[r2SCAN+D3(BJ)] Po2Bi2S, two-dimensional structure, two layers, parallel, Po over Bi: bilayer binding energy = 0.334 J/m^2
[SOGGA] tetragonal germanium phosphide (space group I4mm): electronic DOS in a window of about ±0.4 eV centered on the Fermi energy = 0.206 states/eV per atom
[HISS+SOC] trigonal NiPtO4 (space group P-3m1), 1 + 1 superlattice: harmonic mean of the directional hole effective masses = 1.978 mₑ
[PBEsol] tetragonal PtAlIn (space group P4/mmm), 2 + 2 superlattice: bulk modulus = 122 GPa
[r²SCAN] orthorhombic YS2 (yttrium disulfide) (space group Immm): harmonic mean of the directional hole effective masses = 0.508 mₑ, median optical transition energy = 5.998 eV
[PET-MAD-S 1.6 (machine-learned potential)] monoclinic HfNbSi2C4 (space group Pm), 1 + 1 superlattice: bulk modulus = 172 GPa
[r²SCAN] NiTe (nickel(II) telluride), two-dimensional structure, two layers, parallel, Te over Ni: computed band gap Eg = 0.00 eV
[MACE-MPA-0 (machine-learned potential)] Cr4Mn6AlIn (space group P4/mmm), 1 + 1 superlattice: heat of formation = -0.03 eV per atom
[SevenNet-0+D3(BJ) (machine-learned potential)] ZnHfO3 (space group R3c): volume per atom = 11.6 A^3/atom
[r²SCAN] rhombohedral Sc3InS6 (space group R3): volume per atom = 21.5 A^3/atom
[PET-OMat-S (machine-learned potential)] NaLiLaBiSe4 (space group Pm), 2 + 2 superlattice: heat of formation = -1.23 eV per atom
[rMS-RPBEl] KTiO3 (space group C2/m): electron band mass = 1.36 mₑ